According to PBEsol, GeSi2O6 (space group No. 5) (+0.8% uniaxial strain along [100]) has a maximum distance from O to its first-shell neighbors of 1.745 Å and a strain averaged over the two transverse directions of -0.169 %. At the PBE level, ScTaO4 (space group No. 65) shows a maximum distance from O to its first-shell neighbors of 2.179 Å. According to r2SCAN, ordered W0.75Mo0.25O3 (space group No. 8) (at 2.5 GPa) has a maximum distance from O to its first-shell neighbors of 1.988 Å and a relative volume variation of -1.502 %. According to PBE, Na4TeO5 (space group No. 2) has a maximum distance from O to its first-shell neighbors of 2.114 Å. At the PBEsol level, BaSrRu2O6 (space group Imm2) shows a maximum distance from O to its first-shell neighbors of 1.992 Å. At the PBEsol level, ordered Hf0.25Zr0.5Ti0.25O2 (space group No. 25) (at 3 GPa) shows a maximum distance from O to its first-shell neighbors of 2.602 Å and a relative volume variation of -1.127 %. According to PBEsol, GeO2 (space group C2221) has a maximum distance from O to its first-shell neighbors of 1.756 Å. At the PBEsol level, Mg2Zn3O5 (space group Imm2) (+2% uniaxial strain along [100]) shows a maximum distance from O to its first-shell neighbors of 1.989 Å and a strain averaged over the two transverse directions of -0.744 %. At the PBEsol level, Sr2HfRuO6 (space group No. 12) (-1% biaxial strain in the (100) plane) shows a maximum distance from O to its first-shell neighbors of 2.055 Å and a relative change in the (100) interplanar spacing of 0.517 %. At the PBE level, Li2HfWO6 (space group C2) (+1.6% uniaxial strain along [001]) shows a maximum distance from O to its first-shell neighbors of 2.161 Å and a strain averaged over the two transverse directions of 0.070 %. According to PBEsol, Ti2SO (space group No. 44) (-2% uniaxial strain along [100]) has a maximum distance from O to its first-shell neighbors of 2.171 Å and a strain averaged over the two transverse directions of 0.575 %. At the PBE level, FePO4 (space group Cmcm) (+1% biaxial strain in the (001) plane) shows a maximum distance from O to its first-shell neighbors of 1.576 Å and a relative change in the (001) interplanar spacing of -0.752 %.